Calculated properties

Formula, Space group, Method, Density of states within about 0.4 eV of the Fermi level [states/eV per atom]
MgYSc2Zn4, R-3m, SCAN+rVV10, 0.597